Computed values

compound & functional & remark & 300 °C reverse rate constant per site at unit coverages, log10(k/s⁻¹) \\
\hline
SiCl$_2$(a) → SiCl(a) + Cl(a) on the Mo(321) facet & harmonic transition-state theory on r²SCAN+rVV10//rev-vdW-DF2 & the same calculation in rev-vdW-DF2 missed its lab check on barriers; no saddle, as the path falls straight to the products; a reactant or product has no intact minimum; further bonds break past the saddle & 1.5 \\